Computed values

compound	space group	functional	result
Sc6GaS5	C2/m	r2SCAN	interband ε2 (0.5 eV) 25; interband ε2 (0.75 eV) 8.9; interband ε2 (1 eV) 6.3; interband ε2 (1.25 eV) 7.9; interband ε2 (1.5 eV) 12; interband ε2 (2 eV) 12
Sc5Pt2	Ibam	r2SCAN	electrons per atom (filled shells, Sc 3d) 1.9; band centre from the Fermi level (filled shells, Sc 3d) -1.66 eV; electrons per atom (filled shells, Pt 5d) 8.9; band centre from the Fermi level (filled shells, Pt 5d) -3.79 eV
YSc3As4	Cmmm	r2SCAN	electrons per atom (filled shells, Y 4d) 2.0; electrons per atom (filled shells, Sc 3d) 1.7; electrons per atom (filled shells, As 4s) 1.6; band centre from the Fermi level (filled shells, As 4s) -10.60 eV; electrons per atom (filled shells, As 4p) 4.1; band centre from the Fermi level (filled shells, As 4p) -2.53 eV
Ba3PuTi2O9	P-3m1	r2SCAN+U	volume 14.1 Å³ per atom
GaHI4	P-1	r2SCAN+rVV10	volume 35.3 Å³ per atom
LaPtZn2	Cmcm	r2SCAN	permittivity at 633 nm (ε1) 3.2; permittivity at 633 nm (ε2) 22
Rb2PbHgCl6	R-3	r2SCAN+rVV10	hole mass (in the ab plane) 0.64 m_e; hole mass (along c) 0.73 m_e
MnPt3	I4/mmm	r2SCAN	states at Fermi level with spin-orbit coupling 1.01 per eV per atom; cohesive energy with spin-orbit coupling 5.09 eV/atom